At the DD-PBE0 on HSE06 geometries level, N on O's site in α-Al2O3 in R-3c (charge +2, spin 1/2, about C1 symmetry, nucleus: O with 4 Al at 1.85 to 2.01 Å, 2.41 Å from the atom with the most spin) shows a ¹⁷O A_iso of -16.5 MHz, an anisotropic part b of the ¹⁷O hyperfine interaction (A∥ = a_iso + 2b) of -13.4 MHz, a ¹⁷O quadrupolar coupling constant CQ of 2.31 MHz and a spin-up minus spin-down electron count in the atom's Voronoi cell of 0.073 electrons.
According to DD-PBE0 on HSE06 geometries, a pair made of a nitrogen atom occupying an oxygen lattice site and a copper interstitial in α-quartz SiO₂ in #154 (charge -1, spin 1/2, about C1 symmetry, nucleus: O with 2 Si at 1.59 to 1.65 Å, 3.7 Å from the atom with the most spin) (remark: this charge is never the stable one) has a ¹⁷O A_iso of -8.80 MHz, an anisotropic part b of the ¹⁷O hyperfine interaction (A∥ = a_iso + 2b) of -1.37 MHz, a ¹⁷O quadrupolar coupling constant CQ of -5.59 MHz and a spin-up minus spin-down electron count in the atom's Voronoi cell of 0.008 electrons.
At the r2SCAN on HSE06 geometries level, a missing silicon atom in zircon (ZrSiO₄) (charge -3, spin 1/2, about Cs symmetry, nucleus: O with 2 Zr at 1.91 to 1.98 Å, 2.62 Å from the atom with the most spin) (remark: this charge is never the stable one; in a test radical the isotropic part was over 25% off the all-electron value) shows a ¹⁷O A_iso of -7.51 MHz and an anisotropic part b of the ¹⁷O hyperfine interaction (A∥ = a_iso + 2b) of -3.81 MHz.
According to HSE06, a missing titanium atom in rutile TiO₂ in #136 (charge -3, spin 1/2, about C1 symmetry, nucleus: O with 3 Ti at 1.94 to 2.00 Å, 2.45 Å from the atom with the most spin) (remark: this charge is never the stable one) has a ¹⁷O A_iso of -23.2 MHz, an anisotropic part b of the ¹⁷O hyperfine interaction (A∥ = a_iso + 2b) of -18.1 MHz, a ¹⁷O quadrupolar coupling constant CQ of 1.64 MHz, a quadrupole asymmetry parameter of 0.86, a spin-up minus spin-down electron count in the atom's Voronoi cell of 0.106 electrons and a local s-channel spin population (PAW-sphere projection) of 0.004 electrons.
At the r2SCAN on HSE06 geometries level, a pair made of a nitrogen atom occupying an oxygen lattice site and a nitrogen atom occupying an oxygen lattice site in monoclinic HfO₂ (charge +3, spin 1/2, on the O site with 3 Hf at a mean 2.08 Å and the O site with 3 Hf at a mean 2.08 Å, about C1 symmetry, nucleus: O with 4 Hf at 2.11 to 2.29 Å, 2.81 Å from the atom with the most spin) (remark: in a test radical the isotropic part was over 25% off the all-electron value) shows a ¹⁷O A_iso of -4.70 MHz and an anisotropic part b of the ¹⁷O hyperfine interaction (A∥ = a_iso + 2b) of -2.64 MHz.
According to r2SCAN on HSE06 geometries, a missing oxygen atom in β-Ga₂O₃ (charge +1, spin 1/2, on the O site with 3 Ga at a mean 1.91 Å, about Cs symmetry, nucleus: O with 3 Ga at 1.84 to 1.96 Å, 3.55 Å from the atom with the most spin, mean of 2 alike) (remark: this charge is never the stable one; in a test radical the isotropic part was over 25% off the all-electron value) has a ¹⁷O A_iso of -11.7 MHz and an anisotropic part b of the ¹⁷O hyperfine interaction (A∥ = a_iso + 2b) of -2.02 MHz.
According to DD-PBE0 on HSE06 geometries, a pair made of a carbon atom occupying a nitrogen lattice site and a missing nitrogen atom in sinoite (Si₂N₂O) (charge -1, spin 1/2, about C1 symmetry, nucleus: O with 2 Si at 1.62 to 1.64 Å, 1.64 Å from the atom with the most spin) has a ¹⁷O A_iso of -32.6 MHz, an anisotropic part b of the ¹⁷O hyperfine interaction (A∥ = a_iso + 2b) of -6.65 MHz, a ¹⁷O quadrupolar coupling constant CQ of -5.35 MHz and a spin-up minus spin-down electron count in the atom's Voronoi cell of 0.041 electrons.
According to r2SCAN on HSE06 geometries, a pair made of a tin atom occupying a gallium lattice site and a missing zinc atom in ZnGaInO₄ in #10 (Ga and Zn ordered in rows, charge 0, spin 1/2, about C1 symmetry, nucleus: O with 3 In at 2.20 to 2.22 Å, with the most spin) (remark: this charge is never the stable one; in a test radical the isotropic part was over 25% off the all-electron value) has a ¹⁷O A_iso of -72.8 MHz and an anisotropic part b of the ¹⁷O hyperfine interaction (A∥ = a_iso + 2b) of -99.6 MHz.
At the HSE06 level, Cr on In's site in bixbyite In2O3 in Ia-3 (charge +1, spin 1, on the In site with 6 O at a mean 2.19 Å, about C2 symmetry, nucleus: O with 1 Cr at 1.91 Å and 3 In at 2.26 to 2.32 Å, 1.91 Å from the atom with the most spin, mean of 2 alike) shows a ¹⁷O A_iso of 3.17 MHz, an anisotropic part b of the ¹⁷O hyperfine interaction (A∥ = a_iso + 2b) of 4.90 MHz, a ¹⁷O quadrupolar coupling constant CQ of -4.26 MHz, a quadrupole asymmetry parameter of 0.77, a spin-up minus spin-down electron count in the atom's Voronoi cell of -0.030 electrons and a local s-channel spin population (PAW-sphere projection) of -0.001 electrons.
At the HSE06 level, an aluminum atom occupying a hafnium lattice site in ZrHfO₄ in #7 (polar orthorhombic phase, Hf and Zr in alternate (001) planes, charge +1, spin 1, about C1 symmetry, nucleus: O with 1 Al at 1.94 Å, 1 Zr at 2.41 Å and 1 Hf at 2.57 Å, with the most spin) (remark: a lower, rearranged state exists) shows a ¹⁷O A_iso of -27.5 MHz, an anisotropic part b of the ¹⁷O hyperfine interaction (A∥ = a_iso + 2b) of -64.4 MHz, a ¹⁷O quadrupolar coupling constant CQ of -14.2 MHz, a quadrupole asymmetry parameter of 0.29, a spin-up minus spin-down electron count in the atom's Voronoi cell of 0.900 electrons and a local s-channel spin population (PAW-sphere projection) of 0.014 electrons.
At the PBEsol on HSE06 geometries level, a vacancy of Y in cubic Y2O3 in Ia-3 (charge +2, spin 3/2, on the Y site with 6 O at a mean 2.28 Å, about C2 symmetry, nucleus: O with 4 Y at 2.28 to 2.31 Å, 6.05 Å from the atom with the most spin, mean of 2 alike) (remark: the state is in doubt; the ground state is unsure) shows a ¹⁷O A_iso of -0.84 MHz, an anisotropic part b of the ¹⁷O hyperfine interaction (A∥ = a_iso + 2b) of -1.75 MHz, a ¹⁷O quadrupolar coupling constant CQ of 1.10 MHz and a spin-up minus spin-down electron count in the atom's Voronoi cell of 0.033 electrons.
At the HSE06 level, a nitrogen atom occupying an oxygen lattice site in hafnon (HfSiO₄) (charge +3, spin 1, about C1 symmetry, nucleus: O with 1 Si at 1.63 Å and 2 Hf at 2.14 to 2.26 Å, 2.5 Å from the atom with the most spin) (remark: this charge is never the stable one; a lower, rearranged state exists) shows a ¹⁷O A_iso of -9.04 MHz, an anisotropic part b of the ¹⁷O hyperfine interaction (A∥ = a_iso + 2b) of -4.96 MHz, a ¹⁷O quadrupolar coupling constant CQ of -2.67 MHz, a quadrupole asymmetry parameter of 0.77, a spin-up minus spin-down electron count in the atom's Voronoi cell of 0.053 electrons and a local s-channel spin population (PAW-sphere projection) of 0.002 electrons.
According to DD-PBE0 on HSE06 geometries, O on N's site in BN in F-43m (charge 0, spin 1/2, about Td symmetry, nucleus: O with 4 B at 1.65 Å, part of the defect, 1.65 Å from the atom with the most spin) (remark: this charge is never the stable one; may not be the lowest state of this charge; not fully relaxed; the cell is far too small for this state) has a ¹⁷O A_iso of -192 MHz, an anisotropic part b of the ¹⁷O hyperfine interaction (A∥ = a_iso + 2b) of 0.00 MHz, a ¹⁷O quadrupolar coupling constant CQ of 0.00 MHz and a spin-up minus spin-down electron count in the atom's Voronoi cell of 0.019 electrons.
At the PBEsol on HSE06 geometries level, N on O's site next to N on O's site in wurtzite ZnO in P63mc (charge -1, spin 1/2, about Cs symmetry, nucleus: O with 4 Zn at 1.96 to 2.02 Å, 3.22 Å from the atom with the most spin, mean of 2 alike) shows a ¹⁷O A_iso of -5.68 MHz, an anisotropic part b of the ¹⁷O hyperfine interaction (A∥ = a_iso + 2b) of -3.49 MHz, a ¹⁷O quadrupolar coupling constant CQ of 0.28 MHz and a spin-up minus spin-down electron count in the atom's Voronoi cell of 0.021 electrons.
According to r2SCAN on HSE06 geometries, a vacancy of O in hexagonal La2O3 in P-3m1 (charge -2, spin 1, on the O site with 4 La at a mean 2.39 Å, about C3v symmetry, nucleus: O with 4 La at 2.35 to 2.48 Å, 7.78 Å from the atom with the most spin) (remark: in a test radical the isotropic part was over 25% off the all-electron value) has a ¹⁷O A_iso of 2.42 MHz and an anisotropic part b of the ¹⁷O hyperfine interaction (A∥ = a_iso + 2b) of 0.17 MHz.
According to DD-PBE0 on HSE06 geometries, a pair made of a fluorine interstitial and a hydrogen interstitial in monoclinic ZrO₂ in #14 (charge +1, spin 1/2, about C1 symmetry, nucleus: O with 1 F at 2.14 Å, 3 Zr at 2.19 to 2.23 Å and 1 O at 2.25 Å, with the most spin) has a ¹⁷O A_iso of -58.2 MHz, an anisotropic part b of the ¹⁷O hyperfine interaction (A∥ = a_iso + 2b) of -114 MHz, a ¹⁷O quadrupolar coupling constant CQ of -11.4 MHz and a spin-up minus spin-down electron count in the atom's Voronoi cell of 0.711 electrons.